Task: estimate the PET-OMat-S (machine-learned potential) result for the point defect Ta_Sn in fluorite-type Sn2Pt (1 in every 16 substituted).
Answer: substitutional energy 0.21 eV

Q: What does N12 give for the point defect Se_Fe in rhombohedral bismuth ferrite in R3c, rhombohedral (1 in every 8 substituted) (remark: doubtful: it includes the strain energy of another functional's geometry)?
A: The substitutional energy is 2.54 eV.

Q: What does DFT-LDA give for the point defect Pt_Al (next to 1 C and 3 N) in Al6C3N2 in R-3m, rhombohedral (1 in every 24 substituted) (remark: doubtful: it includes the strain energy of another functional's geometry)?
A: The substitutional energy is 5.56 eV.

Task: estimate the r2SCAN+rVV10 result for the point defect Hf_V in palmierite-type strontium orthovanadate (1 in every 4 substituted).
Answer: substitutional energy 2.33 eV